We ran PBEsol+D3(BJ) on ordered BaSe₀.₂₅Te₀.₇₅ (Cmmm) and found that its G_VRH is 20.51 GPa, its polycrystalline Young's modulus (Hill) is 52.01 GPa, its ν_VRH is 0.268, its polycrystalline longitudinal sound velocity is 3.453 km s⁻¹, its polycrystalline shear wave velocity is 1.944 km s⁻¹ and its elastic Debye temperature θ_D is 190.4 K.
We ran MACE-MPA-0 (machine-learned potential) on SrMgZn (P4/nmm) and found that its G_VRH is 13.71 GPa, its polycrystalline Young's modulus (Hill) is 35.09 GPa, its elastic tensor component C11 is 36.69 GPa, its elastic tensor component C12 is 23.03 GPa, its elastic tensor component C13 is 21.17 GPa and its elastic tensor component C33 is 34.82 GPa.
When BaZnO₂ (P3₁21) is calculated with rigid-ion Morse (force field), the G_VRH is 29.42 GPa, the polycrystalline Young's modulus (Hill) is 78.26 GPa, the elastic tensor component C11 is 118.0 GPa, the elastic tensor component C12 is 63.54 GPa, the elastic tensor component C13 is 58.94 GPa and the elastic tensor component C33 is 97.15 GPa.
When Mg₂Zn₅O₇ (Immm) is calculated with SevenNet-l3i5 (machine-learned potential), the G_VRH is 66.96 GPa, the polycrystalline Young's modulus (Hill) is 177.1 GPa and the ν_VRH is 0.322.
We ran EAM (force field) on MoPt₂Ag (P4/mmm) and found that its G_VRH is 40.50 GPa, its polycrystalline Young's modulus (Hill) is 111.8 GPa, its elastic tensor component C11 is 256.8 GPa, its elastic tensor component C12 is 101.0 GPa, its elastic tensor component C13 is 133.4 GPa and its elastic tensor component C33 is 171.5 GPa.
We ran MACE-MPA-0 (machine-learned potential) on MnRh2Sb (I4/mmm) and found that its G_VRH is 50.34 GPa, its polycrystalline Young's modulus (Hill) is 137.7 GPa, its elastic tensor component C11 is 232.6 GPa, its elastic tensor component C12 is 111.3 GPa, its elastic tensor component C13 is 168.4 GPa and its elastic tensor component C33 is 227.6 GPa.
When Cu2InGaS4 (I-42m) is calculated with PET-OMat-S (machine-learned potential), the G_VRH is 29.77 GPa, the polycrystalline Young's modulus (Hill) is 78.24 GPa, the elastic tensor component C11 is 95.16 GPa, the elastic tensor component C12 is 60.73 GPa, the elastic tensor component C13 is 57.09 GPa and the elastic tensor component C33 is 91.32 GPa.
When CuNiCo₆Al₄ (I4/mmm) is calculated with PET-OMat-S (machine-learned potential), the G_VRH is 87.82 GPa, the polycrystalline Young's modulus (Hill) is 225.2 GPa, the maximum zone-centre phonon frequency ω_max of the modelled cell is 374.5 1/cm, the ν_VRH is 0.282, the polycrystalline longitudinal sound velocity is 6.404 km s⁻¹ and the polycrystalline shear wave velocity is 3.527 km s⁻¹.
We ran PET-MAD-S 1.6 (machine-learned potential) on RbNaCd₂Bi₂ (P4mm) and found that its G_VRH is 9.33 GPa, its polycrystalline Young's modulus (Hill) is 23.95 GPa, its elastic tensor component C11 is 43.76 GPa, its elastic tensor component C12 is 3.81 GPa, its elastic tensor component C13 is 11.55 GPa and its elastic tensor component C33 is 26.41 GPa.
When Ti₈MnWCo₂ (C2/m) is calculated with MACE-MPA-0 (machine-learned potential), the G_VRH is 47.58 GPa, the polycrystalline Young's modulus (Hill) is 128.9 GPa, the maximum zone-centre phonon frequency ω_max of the modelled cell is 265.1 1/cm, the ν_VRH is 0.354, the polycrystalline longitudinal sound velocity is 5.518 km s⁻¹ and the polycrystalline shear wave velocity is 2.622 km s⁻¹.
When Hf5TaC6 (C2/m) is calculated with PET-OMAD-S (machine-learned potential), the G_VRH is 171.1 GPa, the polycrystalline Young's modulus (Hill) is 415.8 GPa, the ν_VRH is 0.215, the polycrystalline longitudinal sound velocity is 5.966 km s⁻¹, the polycrystalline shear wave velocity is 3.595 km s⁻¹ and the elastic Debye temperature θ_D is 517.4 K.
When Nb₄VSn₂ (R-3m) is calculated with SevenNet-0 (machine-learned potential), the G_VRH is 25.52 GPa, the polycrystalline Young's modulus (Hill) is 72.16 GPa, the elastic tensor component C11 is 169.2 GPa, the elastic tensor component C12 is 121.9 GPa, the elastic tensor component C13 is 115.1 GPa and the elastic tensor component C33 is 217.6 GPa.